{"compound": "wurtzite GaN(0001) capacitor with shorted RuAl(110) electrodes", "system": "8 cation planes thick, CsCl-type RuAl strained to fit the film, abrupt single-domain model", "method": "spin-polarized r2SCAN+rVV10 on geometries relaxed without spin", "remark": "the same calculation in HSE06 missed its lab check; the electrode is strained by up to 7.6%; in GaN, electron barriers came out too high and hole barriers too low", "electron barrier height for polarization directed away from the interface [eV]": 0.88, "n-type SBH (polarization into the interface) [eV]": 1.31, "hole barrier height for polarization directed away from the interface [eV]": 1.44, "Schottky barrier for holes ΦBp (P toward the contact) [eV]": 1.01}